First-principles data

Compound, System, Functional, Mean distance to the nearest neighbour [Å], Height between the outermost atoms [Å], Distance from a replaced site to the nearest atom of the rest of the film [Å]
Mo, "(001) thin film, thickness ~8 Å, Nb replacing the outermost Mo atoms", DFT (PBEsol), 2.692, 6.196, 2.686